First-principles data

C₂₀H₈NiS₁₂ (space group P1̄, no. 2)
functional: r2SCAN+rVV10
interband ε2 (3 eV): 2.8
interband ε2 (5 eV): 3.6